DFT results

* GaAlSb2 (space group P-4m2, No. 115), K incorporated on the Ga sublattice, alloy with ordered site occupancies: HSE06 (remark: a charge may not be stable) ZPL of the conduction-band-to-defect transition (initial charge state -1) 0.55 eV, Franck-Condon shift d_FC for capture of an electron by a center of charge -1 0.28 eV, mean phonon energy E_ph for capture of an electron by the -1 charge state 12 meV, lower limit on the Huang–Rhys factor for electron capture by a center of charge -1 23.5, classical energy barrier to non-radiative electron capture by the defect in charge state -1 0.06 eV
* InAlP2 (space group P-4m2, No. 115), Re incorporated on the In sublattice: HSE06 ZPL of the conduction-band-to-defect transition (initial charge state +1) 1.49 eV, Franck-Condon shift d_FC for capture of an electron by a center of charge +1 0.11 eV, luminescence band maximum for radiative capture of an electron by the defect with charge +1 1.38 eV, emission FWHM at 300 K for electron capture in charge state +1 0.17 eV
* zircon-type ZrSiO4, Re incorporated on the Si sublattice: r2SCAN with HSE06 band edges zero-phonon line energy E_ZPL for capture of a hole by the defect with charge 0 3.80 eV, relaxation energy for hole capture in charge state 0 1.07 eV, mean energy of the phonons coupled to hole capture by a centre of charge 0 82 meV, lower-bound Huang-Rhys factor for capture of a hole by the defect with charge 0 13.0, ΔE_b (classical, nonradiative hole capture, q = 0) 1.75 eV, luminescence band width at 300 K for capture of a hole by the defect with charge 0 0.73 eV
* ferroelectric lithium metatantalate (space group R3c, No. 161), Ni incorporated on the Ta sublattice: r2SCAN with HSE06 band edges (remark: a charge may not be stable; this method missed its lab check on levels) ZPL of the conduction-band-to-defect transition (initial charge state -2) 3.10 eV, Franck-Condon shift d_FC for capture of an electron by a center of charge -2 1.07 eV, mean phonon energy E_ph for capture of an electron by the -2 charge state 83 meV, lower limit on the Huang–Rhys factor for electron capture by a center of charge -2 12.9, classical energy barrier to non-radiative electron capture by the defect in charge state -2 0.95 eV, emission FWHM at 300 K for electron capture in charge state -2 0.73 eV
* In3AlAs4 (space group P-43m), Pd on Al's site, an ordered alloy: HSE06 zero-phonon line energy E_ZPL for capture of a hole by the defect with charge -1 0.61 eV
* Ga3AlP4 (space group P-43m), B on P's site, an ordered alloy: DD-RSH-CAM ZPL of the conduction-band-to-defect transition (initial charge state -1) 1.50 eV, Franck-Condon shift d_FC for capture of an electron by a center of charge -1 0.26 eV, mean phonon energy E_ph for capture of an electron by the -1 charge state 49 meV, lower limit on the Huang–Rhys factor for electron capture by a center of charge -1 5.4, classical energy barrier to non-radiative electron capture by the defect in charge state -1 1.48 eV, luminescence band maximum for radiative capture of an electron by the defect with charge -1 1.24 eV
* Al7BN8 (space group Cm, No. 8), Mn interstitial defect, alloy with ordered site occupancies: DD-RSH-CAM (remark: a lower state may be missing; this method missed its lab check on levels) zero-phonon line energy E_ZPL for capture of a hole by the defect with charge +1 3.24 eV, relaxation energy for hole capture in charge state +1 2.15 eV, mean energy of the phonons coupled to hole capture by a centre of charge +1 74 meV, ΔE_b (classical, nonradiative hole capture, q = +1) 0.14 eV, PL peak position for radiative hole capture by the +1 charge state 1.09 eV, luminescence band width at 300 K for capture of a hole by the defect with charge +1 0.99 eV
* MgZn3Se4 (space group P-43m, No. 215), Ir incorporated on the Mg sublattice, alloy with ordered site occupancies: HSE06 ZPL of the conduction-band-to-defect transition (initial charge state +1) 1.78 eV, Franck-Condon shift d_FC for capture of an electron by a center of charge +1 0.42 eV, mean phonon energy E_ph for capture of an electron by the +1 charge state 22 meV, lower limit on the Huang–Rhys factor for electron capture by a center of charge +1 19.0, classical energy barrier to non-radiative electron capture by the defect in charge state +1 1.08 eV, luminescence band maximum for radiative capture of an electron by the defect with charge +1 1.36 eV